Compound & System & Functional & Remark & Quadrupole coupling C_Q of ¹⁷O [MHz] \\
\hline
InGaZnO$_4$ (amorphous, quench rate = 270 K/ps) & O atom (bonded to 1 Ga and 3 Zn; 3.17 Å from the defect) at an O vacancy (charge 0; the missing O was bonded to 1 In and 2 Zn; nearest metals Zn at 1.7 Å, Zn at 1.7 Å, In at 2.5 Å, Ga at 3.6 Å and Zn at 3.6 Å) & HSE06 on r2SCAN geometries & such values missed their lab check; a learned potential made the glass & -3.55 \\